DFT results

Crystal; Space group; Theory; Remark; net spin moment [μ_B/atom]
ThFe2SiC; Cmcm, No. 63; r2SCAN; -; 0.00
La2MgO4; P4_2/ncm, No. 138; r2SCAN; -; 0.00
CuSi2O5; Cmc2_1, No. 36; r2SCAN+D4; the magnetic order is undecided; 0.00
K2Au3; Immm, No. 71; r2SCAN; -; 0.00